α-cristobalite SiO2(101) with 4.9 Cl per nm², etch step (*O)3SiCl + HF(g) → (*O)3SiF + HCl(g) (HF replacing Cl), 1.63 nm² cell by RPBE//r²SCAN+rVV10 (remark: r2SCAN+rVV10 missed its lab check on barriers) → activation barrier relative to the adsorbed reactants 1.35 eV, E(TS) − E(separated reactants) 1.41 eV, reverse barrier height measured from the adsorbed product state 1.86 eV, overall reaction barrier, taken as the greatest climb from any state to a later one on the energy profile including desorption 1.41 eV
Si(111) with one Cl bonded to every outermost Si atom, etch step (*Si)3SiCl + H2O(g) + H2O(g) → (*Si)3Si(OH) + HCl(g) + H2O(g) (H2O replacing Cl, with a second H2O as the proton's relay), surface unit cell of 1.15 nm² by rev-vdW-DF2//r²SCAN+rVV10 (remark: r2SCAN+rVV10 missed its lab check on barriers) → activation barrier relative to the adsorbed state 0.87 eV, energy of the transition state relative to the isolated reactants 0.43 eV, E_a,rev (from the adsorbed products) 0.93 eV, effective barrier including desorption, defined as the largest rise from any state to a later state 0.88 eV